First-principles data

## [Sb(C₂H₃O₂)(OH)₅]- (solvent: water), octahedral, singlet, ligand bound by 1 carboxyl O; ligand, in any protonation state: acetate
ωB97M-V/SMD//B3LYP-D4 with no outer waters results
Sb-O(carboxyl) bond order (Wiberg): 0.39
minimum Sb–OH Wiberg bond order: 0.58
maximum Sb–OH Wiberg bond index: 0.62